First-principles data

Formula & Symmetry & Case & Method & Remark & Result \\
\hline
rupture of the silicon–oxygen bond of the low-k organosilicate model compound Si(CH$_3$)(OH)$_2$-OSiH$_3$ by the OH⁻ anion in an aqueous medium & - & 2 further explicit waters, etchant at 1 mol/L, associative path & LC-ωPBE-D3(BJ)/SMD//B3LYP-D4 & this method missed its lab check; the change with temperature is unreliable & log10 of the Eyring rate constant per bond (s⁻¹) at 80 °C and 1 M etchant 4.0 \\
amorphous 1:3:6 indium-gallium-zinc oxide & - & O atom (neighbours Ga at 1.94 Å (which has 4 O), Zn at 1.96 Å (4 O), Zn at 1.97 Å (4 O), Zn at 2.01 Å (3 O); 2.57 Å from the defect) at an O vacancy (charge +2; the missing O was bonded to 4 Zn; nearest metals Zn at 2.4 Å, Zn at 2.8 Å, Zn at 3.0 Å, Zn at 3.1 Å and Ga at 3.6 Å) & LAK on r2SCAN geometries & such values missed their lab check; a learned potential made the glass; includes a lasting rearrangement of the glass & oxygen-17 quadrupolar coupling C_Q 3.19 MHz; EFG asymmetry parameter η 0.68 \\
tetragonal Os$_2$Al$_3$ & I4/mmm & free-standing 1.1 nm thick (110) film, 5 atomic layers & PBEsol on rescaled r2SCAN geometries & this method missed its lab check on elements' work functions & work function Φ 4.89 eV \\
flat-constrained layered hexagonal AlN with 2.08% As substitution on the anion sublattice & - & stress-free, Al48N47As cell & HSE06 on r2SCAN+rVV10 geometries & not checked against measurements & energy relative to the wurtzite phase 248.8 meV per formula unit \\
monoclinic zirconium dioxide & - & aluminum-nitrogen pair (Al$_\text{Zr}$–N$_\text{O}$), charge +3, spin 1/2, on the O site with 3 Zr at a mean 2.09 Å, about C1 symmetry, nucleus: Zr with 6 O at 2.01 to 2.28 Å and 1 N at 2.86 Å, 2.86 Å from the atom with the most spin & PBEsol on HSE06 geometries & the isotropic part lacks core polarization & Zr-91 spin-dipolar hyperfine constant A$_{dip}$ (A∥ = A$_{iso}$ + 2A_dip) -2.23 MHz \\
perovskite-phase BaTiO$_3$ with 1 bismuth and 1 sodium co-substituted for barium in every 8 formula units & - & lowest arrangement found, stress-free, space group Cm, pseudocubic axes a ≤ b ≤ c & DFT (PBEsol) & not checked against measurements; functionals give different space groups; the cell is polar, so this may be a frozen ferroelectric's response; includes local shifts around the defects & ionic polarization calculated from formal charges 35.1 μC/cm² \\
a single Ir adatom on Pd(111) & - & - & DFT (PBEsol) & the same calculation in r2SCAN+rVV10 missed its lab check on metal adatoms & adatom binding energy relative to the free atom (negative = bound) -5.146 eV \\
amorphous Si2N2O & - & reaction Si-O + H2S → Si-SH + H-O of one molecule with one Si-O bond, at one 1.61 Å bond picked as typical, with the attacked Si bonded to 1 O and 3 N, and the leaving O to 2 Si at an angle of 163° to the bond & r2SCAN on r2SCAN+rVV10 geometries & the same calculation in r2SCAN+rVV10 missed its lab check on reaction energies; a learned potential made the glass; other bonds change too & energy change on reaction, starting from the free gas and the gas-free glass (negative when favoured) 3.24 eV \\
abstraction reaction CuCl(g) + GeH$_3$(g) → Cu(g) + GeH$_3$Cl(g) & - & - & PW6B95-D3(BJ)//ωB97X-D3(BJ) & the same calculation in ωB97M-V missed its lab check on activation energies & enthalpy of activation at 298 K (doublet pathway, from separated reactants) -49.1 kJ/mol \\
tetragonal P42/nmc HfO$_2$ with Al and W substituting 12.5% and 6.25% of the cations, respectively & - & stress-free, one quasi-random Hf26Al4W2O64 cell & r2SCAN meta-GGA & not checked against measurements; the tetragonal cell is distorted, and is tetragonal only on average & ⟨ε$_∞$⟩ 4.63 \\
aqueous conversion of [Ce(C5H8NO2)(H2O)7]²⁺ (tricapped trigonal prismatic, doublet, ligand bound by 1 amine N and 1 carboxyl O) to [Ce(C5H8NO2)(H2O)7]²⁺ (square antiprismatic, doublet, ligand bound by 1 carboxyl O) & - & ligand, in any protonation state: L-prolinate & ωB97M-V/SMD//B3LYP-D4 with no outer waters & not checked against measurements & standard free energy change ΔG° at 25 °C 8.3 kJ/mol \\
perovskite-type BaZrO$_3$ with 1 W on the Zr sublattice and 1 vacancy on the Ba sublattice per 8 formula units & - & lowest arrangement found, stress-free, space group R3m, pseudocubic axes a ≤ b ≤ c & PBEsol on r2SCAN+rVV10 geometries & not checked against measurements & average Born effective charge of Ba along the a axis 2.73 e; mean Ba BEC along b 2.73 e; Born effective charge along c averaged over all Ba ions 2.73 e; average Born effective charge of Zr along the a axis 6.21 e; mean Zr BEC along b 6.21 e; Born effective charge along c averaged over all Zr ions 6.21 e \\
bare InP(110) surface & - & etch step COF2(g) → COF (on 1 P) + F (on 1 In) (COF2 breaking its C-F bond), 1.47 nm² cell & r2SCAN+rVV10 & the saddle covers only a later part of the step & Bader atomic charge of the reacting indium atom in the transition-state structure 1.04 e; Bader atomic charge of the reacting phosphorus atom in the transition-state structure -0.37 e; Bader atomic charge of the reacting carbon atom in the transition-state structure 1.58 e; Bader atomic charge of the reacting fluorine atom in the transition-state structure -0.66 e \\
H/TiN(100) at a coverage of 5.6 atoms/nm² on the initially bare surface & - & recoil ejection of NH2 from the surface, kick along the outward normal to the group NH2 as a whole, which has 2 N-Ti bonds to the surface and whose N lies 0.71 Å below the highest atom, 0.71 nm² cell at 0 K & r2SCAN meta-GGA & not checked against measurements & unrelaxed binding energy of NH$_2$ (cost of removal as a neutral unit, all atoms fixed) 4.04 eV \\
reaction SiHCl$_3$* → SiCl$_3$* + H* on Si-terminated ZrSi$_2$(021) (axes c < a < b) & - & - & rev-vdW-DF2 & - & stretched Si-H bond length in the TS geometry (bond breaking) 1.60 angstrom; imaginary frequency of the transition state (magnitude, rigid slab) 64 cm^-1; q$_{Bader}$(ads) at the TS -0.36 e; ΔE$_{ZPE}$‡ for the forward reaction -0.03 eV \\
cubic ordered Mg$_{0.75}$Cd$_{0.25}$Te & P-43m & lithium-for-cadmium substitution, an ordered alloy & HSE06 hybrid DFT & - & distance between Li and its nearest neighbor Te in the +1 charge state 2.61 angstrom; displacement of Li from the lattice site in charge state +1 0.53 angstrom \\